A sheet of In3Ga3S2Te4 in Cm (1 layer) was studied in r2SCAN+D3(BJ), where its reciprocal of the direction-averaged inverse hole effective mass equals 0.342 m0.

Mg3HfTi2N6 in C2/m was studied in optB88-vdW, where its reciprocal of the direction-averaged inverse hole effective mass equals 0.428 m0.